1. InGaZnO$_{4}$ (amorphous, quench rate = 3 K/ps), O atom (neighbours Zn at 2.04 Å (which has 4 O), In at 2.15 Å (5 O), In at 2.18 Å (5 O), In at 2.18 Å (3 O); 2.98 Å from the defect) at an O vacancy with one H 2.5 Å away (charge 0; as H on metal; the missing O was bonded to 3 In; the metals nearest to the vacant site are In at 2.1 Å, In at 2.1 Å, In at 2.2 Å, Zn at 2.9 Å and Ga at 3.5 Å): HSE06 on r²SCAN geometries (remark: not checked against measurements; a learned potential made the glass; it may ionize in a larger cell; this form is never the stable one in HSE06) A$_{iso}$(¹⁷O) -81.5 MHz, smallest-magnitude principal value of the ¹⁷O hyperfine tensor -72.3 MHz, intermediate-magnitude principal component of the oxygen-17 hyperfine interaction -73.3 MHz, principal ¹⁷O hyperfine coupling constant of largest magnitude -99.0 MHz